Calculated properties

r2SCAN meta-GGA gives interstitial Br (Brᵢ) in Cu in Fm3̄m (bromine in its most stable position, adjacent to 6 Cu, with off-site displacement of host Cu) a Br LVM energy (lowest of 3 modes, fixed host) of 23 meV, a Br vibrational energy ħω (middle of three modes, frozen host lattice) of 23 meV and a vibrational quantum hν of Br in a rigid host (stiffest of three modes) of 29 meV.
r2SCAN meta-GGA gives interstitial Br in TaN in P-62m (most stable site, Br takes a site of N and pushes that atom out, Br next to 5 Ta and 4 N, host N displaced off the lattice sites) a Br LVM energy (lowest of 3 modes, fixed host) of 32 meV, a Br vibrational energy ħω (middle of three modes, frozen host lattice) of 35 meV and a vibrational quantum hν of Br in a rigid host (stiffest of three modes) of 44 meV.